Calculated properties

MgCdTe2 (space group Pmn21)
functional: DFT (PBEsol)
calculated band gap: 1.42 eV